With r2SCAN, we obtain for the (101) facet of Mo1 O6 Ta1 V1 (P-421m) (8.3 Å slab) a mean distance to the closest neighbouring atom of 1.856 Å, a geometric slab thickness excluding atomic radii of 7.684 Å and a shortest interatomic contact of 1.801 Å. With r2SCAN, we obtain for the (100) surface of CoIn2 (Fddd) (6.4 Å film) a mean distance to the closest neighbouring atom of 2.610 Å, a geometric slab thickness excluding atomic radii of 5.566 Å and a shortest interatomic contact of 2.466 Å. Calculations on the (100) facet of Cu2 Ga1 Y2 (Immm) (4.1 Å slab) with r2SCAN yield a mean distance to the closest neighbouring atom of 2.589 Å, a geometric slab thickness excluding atomic radii of 2.172 Å and a shortest interatomic contact of 2.345 Å. With r2SCAN, we obtain for the (110) facet of Ag1 Co1 Cu1 (C2/m) (10.1 Å slab) a mean distance to the closest neighbouring atom of 2.471 Å, a geometric slab thickness excluding atomic radii of 9.531 Å and a shortest interatomic contact of 2.305 Å. With rVV10, we obtain for a two-dimensional crystal of germanium carbide (P2/m) (2 monolayers) a mean distance to the closest neighbouring atom of 1.677 Å, a thickness d from the bottommost to the topmost atom of 9.758 Å and an average interlayer distance d of 6.345 Å. With PBEsol, we obtain for the (001) surface of V4SiSe8 (F-43m) (10.0 Å film) a mean distance to the closest neighbouring atom of 2.360 Å, a geometric slab thickness excluding atomic radii of 7.802 Å and a shortest interatomic contact of 2.330 Å. With HSE06, we obtain for the (010) surface of Sr3SiCl2 (Immm) (13.2 Å film) a mean distance to the closest neighbouring atom of 3.043 Å, a geometric slab thickness excluding atomic radii of 11.12 Å and a shortest interatomic contact of 2.986 Å. With HSE06, we obtain for the (010) facet of Ag2 Cd1 S3 Si1 Te1 (Cm) (7.9 Å slab) a mean distance to the closest neighbouring atom of 2.318 Å, a geometric slab thickness excluding atomic radii of 7.711 Å and a shortest interatomic contact of 2.060 Å. Calculations on the (001) facet of Au3 Cu2 (C2/m) (4.5 Å slab) with r2SCAN yield a mean distance to the closest neighbouring atom of 2.615 Å, a geometric slab thickness excluding atomic radii of 3.184 Å and a shortest interatomic contact of 2.583 Å. Calculations on a (110) slab of Gd1 Hg1 (≈13 Å thick, Gd → Mn substitution at the outermost Gd sites) with PBEsol yield a mean distance to the closest neighbouring atom of 2.970 Å, a thickness d from the bottommost to the topmost atom of 10.15 Å and a shortest interatomic distance between a substituted site and the remainder of the film of 2.790 Å. With r2SCAN, we obtain for the (10-10) facet of Al1 Sb2 Y6 (P-62m) (14.1 Å slab) a mean distance to the closest neighbouring atom of 3.077 Å, a geometric slab thickness excluding atomic radii of 12.17 Å and a shortest interatomic contact of 3.005 Å. Calculations on the (110) facet of Bi1 Ir1 Sc1 (F-43m) (4.5 Å slab) with r2SCAN yield a mean distance to the closest neighbouring atom of 2.544 Å, a geometric slab thickness excluding atomic radii of 2.765 Å and a shortest interatomic contact of 2.439 Å. With r2SCAN, we obtain for the (111) facet of L12 Ni3Ge (Pm-3m) (10.2 Å slab) a mean distance to the closest neighbouring atom of 2.473 Å, a geometric slab thickness excluding atomic radii of 8.296 Å and a shortest interatomic contact of 2.461 Å. Calculations on the (101) facet of tetragonal thallium monosulfide (I4/mcm) (5.1 Å slab) with r2SCAN yield a mean distance to the closest neighbouring atom of 2.692 Å, a geometric slab thickness excluding atomic radii of 4.235 Å and a shortest interatomic contact of 2.528 Å. Calculations on the (100) surface of Ce2Pd2Pb (P4/mbm) (11.7 Å film) with r2SCAN yield a mean distance to the closest neighbouring atom of 2.874 Å, a geometric slab thickness excluding atomic radii of 10.15 Å and a shortest interatomic contact of 2.772 Å. Calculations on the (110) facet of Hf1 Ir2 Sc1 (P4/mmm) (11.0 Å slab) with r2SCAN yield a mean distance to the closest neighbouring atom of 2.741 Å, a geometric slab thickness excluding atomic radii of 9.270 Å and a shortest interatomic contact of 2.620 Å. Calculations on the (010) facet of ordered In0.25Al0.75P0.5As0.5 (Cm) (4.0 Å slab) with HSE06 yield a mean distance to the closest neighbouring atom of 2.350 Å, a geometric slab thickness excluding atomic radii of 2.697 Å and a shortest interatomic contact of 2.285 Å. Calculations on the (10-10) facet of B6 Mg1 Sc2 (P6/mmm) (14.0 Å slab) with r2SCAN yield a mean distance to the closest neighbouring atom of 1.980 Å, a geometric slab thickness excluding atomic radii of 12.66 Å and a shortest interatomic contact of 1.595 Å. Calculations on the (101) facet of Al4 Ni1 Sc2 Si2 (I4/mmm) (7.8 Å slab) with r2SCAN yield a mean distance to the closest neighbouring atom of 2.517 Å, a geometric slab thickness excluding atomic radii of 7.095 Å and a shortest interatomic contact of 2.380 Å. Calculations on the (010) facet of La1 P1 Te1 (Pnma) (10.1 Å slab) with r2SCAN yield a mean distance to the closest neighbouring atom of 2.770 Å, a geometric slab thickness excluding atomic radii of 8.928 Å and a shortest interatomic contact of 2.166 Å. Calculations on the (110) facet of full-Heusler ZrNi2Sn (6.6 Å slab) with r2SCAN yield a mean distance to the closest neighbouring atom of 2.641 Å, a geometric slab thickness excluding atomic radii of 4.560 Å and a shortest interatomic contact of 2.590 Å. With r2SCAN+rVV10, we obtain for a two-dimensional crystal of 2H-cadmium(II) iodide (P-3m1) (1 monolayer) a mean distance to the closest neighbouring atom of 3.002 Å, a thickness d from the bottommost to the topmost atom of 3.456 Å and a lattice parameter along the a axis of 4.251 Å. With r2SCAN, we obtain for the (100) facet of Ba1 Bi1 La1 (I4/mmm) (4.9 Å slab) a mean distance to the closest neighbouring atom of 3.384 Å, a geometric slab thickness excluding atomic radii of 3.901 Å and a shortest interatomic contact of 3.288 Å. With PBEsol, we obtain for the (010) facet of Co3 Ni6 Pd1 (P21/m) (7.0 Å slab) a mean distance to the closest neighbouring atom of 2.376 Å, a geometric slab thickness excluding atomic radii of 5.649 Å and a shortest interatomic contact of 2.351 Å. With r2SCAN, we obtain for the (10-11) facet of Ru7 Ta6 (R-3m) (8.7 Å slab) a mean distance to the closest neighbouring atom of 2.562 Å, a geometric slab thickness excluding atomic radii of 8.228 Å and a shortest interatomic contact of 2.455 Å. Calculations on the (110) facet of Mo1 Ru2 Si1 (P4/mmm) (8.1 Å slab) with r2SCAN yield a mean distance to the closest neighbouring atom of 2.487 Å, a geometric slab thickness excluding atomic radii of 6.382 Å and a shortest interatomic contact of 2.401 Å. Calculations on the (110) facet of Cr1 O4 Pd1 (I41md) (8.9 Å slab) with r2SCAN yield a mean distance to the closest neighbouring atom of 1.842 Å, a geometric slab thickness excluding atomic radii of 8.530 Å and a shortest interatomic contact of 1.681 Å. With r2SCAN, we obtain for the (001) facet of Ga2 Ir1 Sc1 (P21/m) (4.8 Å slab) a mean distance to the closest neighbouring atom of 2.536 Å, a geometric slab thickness excluding atomic radii of 2.657 Å and a shortest interatomic contact of 2.522 Å. With HSE06, we obtain for the (100) facet of Ga4 Ge1 Sb2 Te1 (I-42m) (6.0 Å slab) a mean distance to the closest neighbouring atom of 2.546 Å, a geometric slab thickness excluding atomic radii of 3.729 Å and a shortest interatomic contact of 2.454 Å. Calculations on the (11-20) surface of Fe3Co2Ni (P3m1) (6.1 Å film) with PBEsol (remark: not the ground state) yield a mean distance to the closest neighbouring atom of 2.366 Å, a geometric slab thickness excluding atomic radii of 5.224 Å and a shortest interatomic contact of 2.321 Å. Calculations on a two-dimensional crystal of S9 Se1 Sn4 Ti1 (Cm) (1 monolayer) with r2SCAN+D3(BJ) yield a mean distance to the closest neighbouring atom of 2.533 Å, a thickness d from the bottommost to the topmost atom of 2.985 Å, a lattice parameter along the a axis of 3.629 Å and a unit cell dimension b of 31.56 Å. Calculations on the (110) facet of As1 Bi1 Ca2 Cd1 (Cmc21) (8.6 Å slab) with HSE06 yield a mean distance to the closest neighbouring atom of 2.776 Å, a geometric slab thickness excluding atomic radii of 7.974 Å and a shortest interatomic contact of 2.633 Å.